{"formula": "Zn2ZrTiN4", "sg": "Pm", "xc": "HSE06+D3", "theoretical least direct gap [eV]": 2.78, "density [g/cm³]": 6.09}